Ru(0001), with a quarter layer of O in hcp hollows (2×2), surface Ru atom (bonded to 9 Ru, and to O of the adsorbate; 1.1 Å below the adsorbate-free surface's top heavy atom) beside intact adsorbed WOCl4, coverage 0.99 per nm² | r2SCAN ΔSCF on r2SCAN+rVV10 geometries (remark: its lab check passed, but had no case like this; at best metastable, as a reacted form is lower) | BE(Ru 3d5/2) relative to the Fermi edge with single-line experimental calibration: 279.65 eV | ruthenium 3d5/2 core-electron binding energy shift (ΔCEBE) from the same level in the substrate: -0.34 eV | initial-state Ru 3d5/2 chemical shift referenced to the substrate signal: -0.27 eV | ΔBE_final(Ru 3d5/2) vs. substrate peak: -0.07 eV